Computed values

Task: estimate the PBEsol+U+V (U and V by linear response) result for Mg₇Ni₁₆O₃₂Pb (C2) (element: Ni).
Answer: PBEsol+U+V band gap 0.30 eV

Task: estimate the PBEsol+U+V (U and V by linear response) result for CuGdKO₃ (C2/m) (element: Cu).
Answer: PBEsol+U+V band gap 2.55 eV